Calculated properties

At the DFT (r2SCAN) level, YLaSi₂O₇ (space group C2/m) (C2 ordering, 67% unlike pairs) shows a V/N of 14 Å³/atom.
According to PBEsol+SOC, Al₂NiCo (space group Fm3̄m) has a magnetic moment per atom of 0.1 μB/atom.
According to DFT (PBEsol), PdAgAu₄ (space group C2/m) has a DOS near EF (about ±0.2 eV) of 0.325 states/eV per atom.
According to AM05, NbWRu2Ni4Si10 (space group C2) has a calculated band gap Eg of 0.0 eV.
According to DFT (PBEsol), Ba3Ag3Cd2InGe6 (space group F222) (+1.12% shear strain between [010] and [100]) has a DOS near EF (about ±0.4 eV) of 0.267 states/eV per atom, a strain energy Es of 0.392 meV/atom and a shearing stress of 0.482 GPa.
At the WC level, Pt₃Pd₉Hf₂Sc₂ (space group C2/m) (remark: doubtful: it includes the strain energy of another functional's geometry) shows a heat of formation of -1.0 eV per atom.
At the DFT (r2SCAN) level, AuCuPd₄ (space group C2/m) shows a DOS near EF (about ±0.2 eV) of 1.250 states/eV per atom.
At the rev-vdW-DF2 level, NbMo3S3Se5 (space group P3m1) (at 1 GPa) shows a DOS near EF (about ±0.4 eV) of 0.250 states/eV per atom.
According to DFT (r2SCAN), Zr4AgC2Bi (space group P-6m2) has a DOS near EF (about ±0.2 eV) of 0.576 states/eV per atom.
According to optPBE-vdW, Sn₂PdSc (space group P4/nmm) (in the unit cell of GdPdSn₂) has a DOS near EF (about ±0.2 eV) of 0.597 states/eV per atom.
According to DFT (PBEsol), CdTiTeO6 (space group P-31c) has a harmonic mean of the directional hole effective masses of 1.658 m0 and a relative energy vs. P312 ordering of -0.545 meV/atom.
According to rSCAN, SC16 GaAs (uniaxial strain ε = -1.5% along [111]) has a strain energy Es of 1.836 meV/atom and a uniaxial stress (tension positive) of -1.849 GPa.
At the DFT (PBEsol) level, TiRuAl5 (space group P4/mmm) shows a V/N of 16 Å³/atom.
According to DFT (PBEsol), Ta₅Zr₃N₈ (space group Amm2) has a heat of formation of -1.5 eV per atom.
At the DFT (PBEsol) level, Sc3Pd2GaSn3 (space group P-6) shows a V/N of 20 Å³/atom.
At the MS2 level, Al₄CuAg₃ (space group Pmmm) shows a DOS near EF (about ±0.2 eV) of 0.350 states/eV per atom.